First-principles data

| Crystal | Space group | Functional | Band centre from the valence band top (filled shells, Se 4p) [eV] | Electrons per atom (filled shells, S 3p) | Band centre from the valence band top (filled shells, S 3p) [eV] |
|---|---|---|---|---|---|
| Ag1 In1 S1 Se1 | Cc, no. 9 | r2SCAN+rVV10 | -2.71 | 4.8 | -3.16 |